First-principles data

formula & system & functional & remark & stable charge state q for EF anywhere in the Si₀.₇₅Ge₀.₂₅ band gap [e] \\
\hline
a Si dangling bond (backed by three O) with added H near the interface of SiO2 on Si0.75Ge0.25(001) strained to Si & 3.6 Å into the amorphous SiO2 from interface 2 & DFT-r2SCAN & one site in one model; shallow levels aren't counted; a lower structure may be missing & 0.00 \\